Simulation summary

With PBEsol, we obtain for Ag2AsO6Ta in No. 2 a shear modulus (Hill average) of 21.90 GPa, a Young's modulus (Hill average) of 59.08 GPa, a Poisson's ratio (Hill average) of 0.349, a longitudinal speed of sound in a polycrystal of 3.792 km/s and a transverse speed of sound in a polycrystal of 1.827 km/s.

With PET-OMAD-S (machine-learned potential), we obtain for B4VW2 in No. 71 a shear modulus (Hill average) of 182.5 GPa, a Young's modulus (Hill average) of 454.1 GPa, a Poisson's ratio (Hill average) of 0.244, a longitudinal speed of sound in a polycrystal of 6.736 km/s, a transverse speed of sound in a polycrystal of 3.920 km/s and an elastic Debye temperature of 617.4 K.

Calculations on Al6AsN2P3 in No. 156 with MACE-MPA-0 (machine-learned potential) yield a shear modulus (Hill average) of 38.66 GPa, a Young's modulus (Hill average) of 102.8 GPa, an elastic constant C11 of 138.0 GPa, an elastic constant C12 of 71.07 GPa, an elastic constant C13 of 73.05 GPa and an elastic constant C33 of 212.0 GPa.

With MACE-MPA-0 (machine-learned potential), we obtain for As2BaGa2 in No. 166 a shear modulus (Hill average) of 26.54 GPa, a Young's modulus (Hill average) of 66.00 GPa, an elastic constant C11 of 77.23 GPa, an elastic constant C12 of 13.96 GPa, an elastic constant C13 of 30.94 GPa and an elastic constant C33 of 83.78 GPa.

Calculations on Ba2CuLiP2 in No. 187 with PET-MAD-S 1.6+D3(BJ) (machine-learned potential) yield a shear modulus (Hill average) of 34.71 GPa, a Young's modulus (Hill average) of 85.12 GPa, an elastic constant C11 of 97.73 GPa, an elastic constant C12 of 26.01 GPa, an elastic constant C13 of 32.19 GPa and an elastic constant C33 of 89.78 GPa.

Calculations on AlNbW10 in No. 2 with PET-MAD-S 1.6 (machine-learned potential) yield a shear modulus (Hill average) of 113.7 GPa, a Young's modulus (Hill average) of 290.7 GPa, a Poisson's ratio (Hill average) of 0.279, a longitudinal speed of sound in a polycrystal of 4.681 km/s, a transverse speed of sound in a polycrystal of 2.593 km/s and an elastic Debye temperature of 341.1 K.

With PBEsol, we obtain for O2SrV in No. 12 a shear modulus (Hill average) of 88.88 GPa, a Young's modulus (Hill average) of 220.5 GPa, a largest spin moment on one atom of 2.023 μB, a Poisson's ratio (Hill average) of 0.240, a longitudinal speed of sound in a polycrystal of 6.698 km/s and a transverse speed of sound in a polycrystal of 3.916 km/s.

Calculations on Mo3NbTa2 in No. 123 with PET-OMat-S (machine-learned potential) yield a shear modulus (Hill average) of 58.17 GPa, a Young's modulus (Hill average) of 160.3 GPa, an elastic constant C11 of 343.8 GPa, an elastic constant C12 of 155.3 GPa, an elastic constant C13 of 155.5 GPa and an elastic constant C33 of 345.1 GPa.

With PET-OMat-S (machine-learned potential), we obtain for Au4Ca3P4Sr in No. 12 a shear modulus (Hill average) of 32.58 GPa, a Young's modulus (Hill average) of 84.27 GPa, a highest zone-centre vibration of the computed cell of 307.7 cm⁻¹, an energy of mixing from SrAuP and CaAuP in the P63/mmc structure of 5.019 meV/atom, a Poisson's ratio (Hill average) of 0.293 and a longitudinal speed of sound in a polycrystal of 3.960 km/s.

Calculations on Al2PtYZn in No. 107 with PET-MAD-S 1.6 (machine-learned potential) yield a shear modulus (Hill average) of 28.68 GPa, a Young's modulus (Hill average) of 78.30 GPa, an elastic constant C11 of 112.4 GPa, an elastic constant C12 of 80.88 GPa, an elastic constant C13 of 91.28 GPa and an elastic constant C33 of 126.0 GPa.

With MACE-MPA-0 (machine-learned potential), we obtain for Al3CoNb3Si2 in No. 189 a shear modulus (Hill average) of 72.63 GPa, a Young's modulus (Hill average) of 193.2 GPa, an elastic constant C11 of 247.5 GPa, an elastic constant C12 of 151.5 GPa, an elastic constant C13 of 151.7 GPa and an elastic constant C33 of 309.8 GPa.

Calculations on AsB5P3Sb in No. 160 with PBEsol yield a shear modulus (Hill average) of 130.5 GPa, a Young's modulus (Hill average) of 301.4 GPa, an elastic constant C11 of 329.2 GPa, an elastic constant C12 of 57.90 GPa, an elastic constant C13 of 43.25 GPa and an elastic constant C33 of 362.6 GPa.

With PET-OMAD-S (machine-learned potential), we obtain for K4Cu3Ag in Pmm2 a shear modulus (Hill average) of 6.15 GPa, a Young's modulus (Hill average) of 16.10 GPa, a highest zone-centre vibration of the computed cell of 251.7 cm⁻¹, a Poisson's ratio (Hill average) of 0.309, a longitudinal speed of sound in a polycrystal of 2.731 km/s and a transverse speed of sound in a polycrystal of 1.435 km/s.

With SevenNet-0 (machine-learned potential), we obtain for BaZn2GeAs in I4mm a shear modulus (Hill average) of 11.85 GPa, a Young's modulus (Hill average) of 32.90 GPa, an elastic constant C11 of 68.31 GPa, an elastic constant C12 of 29.41 GPa, an elastic constant C13 of 44.15 GPa and an elastic constant C33 of 73.42 GPa.

Calculations on MgZnSn2O6 in Imm2 with MACE-MPA-0 (machine-learned potential) yield a shear modulus (Hill average) of 24.27 GPa, a Young's modulus (Hill average) of 65.10 GPa, a highest zone-centre vibration of the computed cell of 686.6 cm⁻¹, an energy of mixing from ZnSnO3 and MgSnO3 in the Amm2 structure of -0.216 meV/atom, a Poisson's ratio (Hill average) of 0.341 and a longitudinal speed of sound in a polycrystal of 4.991 km/s.

Calculations on AlAs3In2 in No. 164 with PET-MAD-S 1.6 (machine-learned potential) yield a shear modulus (Hill average) of 32.34 GPa, a Young's modulus (Hill average) of 84.00 GPa, an elastic constant C11 of 113.9 GPa, an elastic constant C12 of 42.64 GPa, an elastic constant C13 of 50.71 GPa and an elastic constant C33 of 110.0 GPa.

Calculations on KLaO6Si2 in No. 225 with PBEsol yield a shear modulus (Hill average) of 152.2 GPa, a Young's modulus (Hill average) of 373.8 GPa, a Poisson's ratio (Hill average) of 0.228, a longitudinal speed of sound in a polycrystal of 8.757 km/s and a transverse speed of sound in a polycrystal of 5.200 km/s.

With PET-OMat-S+D3(BJ) (machine-learned potential), we obtain for Ga3AlAs3Sb in R3m a shear modulus (Hill average) of 35.95 GPa, a Young's modulus (Hill average) of 90.34 GPa, an elastic constant C11 of 116.3 GPa, an elastic constant C12 of 37.81 GPa, an elastic constant C13 of 30.48 GPa and an elastic constant C33 of 126.6 GPa.

Calculations on In4PBi2Sb in P-4m2 with PBEsol yield a shear modulus (Hill average) of 16.74 GPa, a Young's modulus (Hill average) of 44.44 GPa, an elastic constant C11 of 67.43 GPa, an elastic constant C12 of 27.05 GPa, an elastic constant C13 of 34.52 GPa and an elastic constant C33 of 58.48 GPa.

Calculations on Cd3MgSeTe3 in R3m with PET-OMAD-S (machine-learned potential) yield a shear modulus (Hill average) of 13.41 GPa, a Young's modulus (Hill average) of 36.28 GPa, an elastic constant C11 of 62.65 GPa, an elastic constant C12 of 31.40 GPa, an elastic constant C13 of 28.85 GPa and an elastic constant C33 of 66.13 GPa.

With SevenNet-0+D3(BJ) (machine-learned potential), we obtain for lithium fluorosilicate (Li2SiF6) in No. 162 a shear modulus (Hill average) of 49.19 GPa, a Young's modulus (Hill average) of 118.3 GPa, an elastic constant C11 of 122.7 GPa, an elastic constant C12 of 31.59 GPa, an elastic constant C13 of 33.48 GPa and an elastic constant C33 of 157.2 GPa.

Calculations on BaH6Pd in No. 166 with PET-MAD-S 1.6 (machine-learned potential) yield a shear modulus (Hill average) of 19.73 GPa, a Young's modulus (Hill average) of 48.95 GPa, an elastic constant C11 of 56.16 GPa, an elastic constant C12 of 16.96 GPa, an elastic constant C13 of 20.82 GPa and an elastic constant C33 of 53.41 GPa.

With LDA, we obtain for BiGe2SbSe6 in No. 146 a shear modulus (Hill average) of 18.23 GPa, a Young's modulus (Hill average) of 46.45 GPa, a highest zone-centre vibration of the computed cell of 313.4 cm⁻¹ and a Poisson's ratio (Hill average) of 0.274.

Calculations on Ag3NaSe4Ti in No. 215 with PET-OMAD-S (machine-learned potential) yield a shear modulus (Hill average) of 9.80 GPa, a Young's modulus (Hill average) of 26.86 GPa, an elastic constant C11 of 53.52 GPa, an elastic constant C12 of 25.09 GPa, an elastic constant C44 of 7.61 GPa and a Poisson's ratio (Hill average) of 0.370.